First-principles data

1. MnFeSi$_{2}$ (P2$_{1}$), (110) face: DFT-r2SCAN surface energy per unit area 1.8 J/m^2
2. Al$_{4}$Rh$_{2}$O$_{9}$ (C2/m): DFT-r2SCAN lattice thermal conductivity along the most conductive direction at 300 K (BTE, r2SCAN) 40.63 W/(m·K)
3. LiLa$_{2}$VO$_{6}$ (P$\bar{1}$), temperature: 300: DFT-HSE06 HSE06 BTE lattice thermal conductivity κ$_{L}$ in the best-conducting direction at 300 K 4.65 W/(m·K), directionally averaged lattice thermal conductivity κ$_{L}$ of the isotopically pure crystal at 300 K from the HSE06 phonon BTE 3.59 W/(m·K), four-phonon scattering fraction for heat-carrying phonons at 300 K (BTE, HSE06) 6.0 %, Λ at κ$_{cum}$/κ$_{L}$ = 0.5 (HSE06 phonon BTE, 300 K) 16.7 nm, aa component of the lattice thermal conductivity tensor at 300 K (phonon Boltzmann equation, DFT-HSE06) 4.33 W/(m·K), κ$_{L}$ along b at 300 K (BTE, HSE06) 4.36 W/(m·K)
4. ZnAl$_{10}$O$_{16}$ (R3m): DFT-r2SCAN theoretical E$_{gap}$ 5.3 eV
5. Ti$_{5}$Ni$_{4}$CuGaGe$_{4}$ (R3m): DFT-HSE06 enthalpy of formation -0.6 eV atom⁻¹
6. Ag$_{3}$Cu$_{8}$AuO$_{6}$ (C2/m): r2SCAN+U BTE-calculated LTC along the a axis at 300 K using r2SCAN+U 1.34 W/(m·K), r2SCAN+U phonon thermal conductivity in the b direction at 300 K from the Boltzmann transport equation 1.15 W/(m·K), κ$_{ph}$ ∥ c (300 K, BTE, r2SCAN with Hubbard U) 0.94 W/(m·K), largest principal value of the r2SCAN+U BTE lattice thermal conductivity tensor at 300 K 1.35 W/(m·K), thermal-conductivity-weighted median phonon mean free path Λ$_{50}$ at 300 K (Boltzmann transport, r2SCAN with Hubbard U) 2.4 nm, orientation-averaged κ$_{ph}$ at 300 K with all elements monoisotopic (Boltzmann transport, r2SCAN with a Hubbard U correction) 1.15 W/(m·K)
7. BiO2 (C2/c), temperature: 300, grain: 50: Boltzmann equation in PET-MAD, on a structure that the potential relaxed and DFT didn't off-diagonal share of the lattice thermal conductivity at 300 K in an MLIP-based BTE calculation 6.00 %, four-phonon scattering rate normalized to the total rate for heat-carrying phonons at 300 K (BTE with MLP force constants) 7.4 %, phonon mean-free-path at a normalised accumulated thermal conductivity of 0.5 at 300 K (Peierls–Boltzmann equation, ML interatomic potential) 17.2 nm, lattice thermal conductivity along the a axis at 300 K from the Boltzmann transport equation with a machine learning interatomic potential 4.99 W/(m·K), MLIP-BTE κ$_{l}$ ∥ b at 300 K 4.09 W/(m·K), lattice thermal conductivity along [001] at 300 K obtained by solving the BTE with MLIP force constants 5.19 W/(m·K)
8. Pb$_{2}$Bi$_{2}$O$_{7}$ (Cc): DFT-r2SCAN shear modulus μ 51 GPa, elastic modulus (E) 127 GPa
9. HgMoAsPSe$_{2}$ (P3m1), gap: HSE06, wavelength: 954, thickness: 500: r2SCAN+rVV10 theoretical Kane energy E$_{P}$ of the lowest direct interband transition 0.42 eV
10. ZrNbCN (P4/mmm): DFT-r2SCAN mass density 7.46 g/cm^3, energy relative to competing phases 64 meV atom⁻¹, cohesive energy E$_{c}$ 7.35 eV atom⁻¹, DOS at the Fermi level 0.36 per eV per atom
11. LiGa2AlAs2Te2 (Pmc21), bands: hse06, direction: fastest, kelvin: 300, field: 100, length: 50: ensemble Monte Carlo (on r2SCAN's valleys corrected by HSE06) electron v$_{d}$,max 1.08 10⁷ cm/s, electric field to reach 90% of the maximum electron drift velocity 17 kV/cm, drop in electron drift velocity from its peak to its value at twice the peak field 11 %, v$_{drift}$ (electrons, F = 100 kV/cm) 0.94 10⁷ cm/s, average energy per electron in an electric field of 100 kV/cm 0.368 eV, average electron velocity over the first 50 nm at 100 kV/cm 1.84 10⁷ cm/s
12. Zr8C2N3 (C2/m): DFT-r2SCAN room-temperature resistivity 65 μΩ-cm
13. FrNb3O8 (R-3c), temperature: 300: DFT-r2SCAN phonon thermal conductivity along the c axis at 300 K from r2SCAN Boltzmann transport calculations 1.96 W/(m·K)
14. KBi$_{2}$ (Fd$\bar{3}$m), (111) face: DFT-r2SCAN surface energy per unit area 0.3 J/m^2
15. Hf$_{2}$WB$_{6}$ (R$\bar{3}$m): DFT-r2SCAN mass density 11.85 g/cm^3, energy relative to competing phases 100 meV atom⁻¹, cohesive energy E$_{c}$ 7.16 eV atom⁻¹, DOS at the Fermi level 0.25 per eV per atom
16. La$_{3}$Au$_{3}$BiSb$_{3}$ (R3c), temperature: 900, bands: hse06, carriers: holes, doping: 19: r2SCAN's bands fitted to HSE06's (with spin-orbit coupling) bandgap of the input band structure (HSE06 with SOC) 0.66 eV
17. Ba$_{3}$Al$_{2}$Sb$_{4}$ (Pnnm): DFT-r2SCAN bulk modulus B$_{0}$ 32 GPa
18. Co$_{4}$Al$_{2}$O$_{9}$ (P$\bar{3}$c1), temperature: 300: Boltzmann equation in r2SCAN average lattice thermal conductivity at 300 K from the Boltzmann transport equation with r2SCAN 43.66 W/(m·K), lattice thermal conductivity along the least conductive direction at 300 K (r2SCAN) 40.2 W/(m·K), κ$_{L}$,max/κ$_{L}$,min at 300 K (r2SCAN, BTE) 1.13, average phonon linewidth-to-frequency ratio at 300 K from the Boltzmann transport equation with r2SCAN 0.40 %, relative coherence contribution to the lattice thermal conductivity at 300 K (BTE, r2SCAN) 0.97 %
19. YTcRu (Cmcm), (112) surface: DFT-r2SCAN work function φ 3.3 eV
20. 2H-molybdenum(IV) sulfide: DD-r2SCANH with spin-orbit coupling energy by which the lowest direct gap exceeds the band gap with the DD-r2SCANH functional 0.63 eV
21. SrLaMgTaO$_{6}$ (Pc): DFT-HSE06 magnetic moment 0.0 μ_B/atom
22. BaCaHg4 (P6/mmm): DFT-r2SCAN shear modulus μ 11 GPa, elastic modulus (E) 29 GPa
23. Na4Cu2O3 (Cmcm), temperature: 300: Boltzmann equation in PET-MAD, on a structure that the potential relaxed and DFT didn't MLIP-BTE ⟨κ$_{lat}$⟩ at 300 K 3.70 W/(m·K), κ$_{L}$ along the highest-κ$_{L}$ direction (BTE, MLIP, 300 K) 4.24 W/(m·K), lattice contribution to the thermal conductivity at 300 K, minimized over direction (Boltzmann equation, ML interatomic potential) 3.27 W/(m·K), highest-to-lowest directional ratio of lattice thermal conductivity κ$_{l}$ at 300 K obtained by solving the BTE with a machine learning potential (MLP) 1.30, MLIP-BTE average κ$_{lat}$ at 300 K with no isotope scattering 3.71 W/(m·K), average phonon linewidth-to-frequency ratio at 300 K from the Boltzmann transport equation with a machine-learned interatomic potential 3.07 %
24. rock-salt YN (Fm-3m): DFT-HSE06 theoretical E$_{gap}$ 1.1 eV; vs experiment: band gap 1.5 eV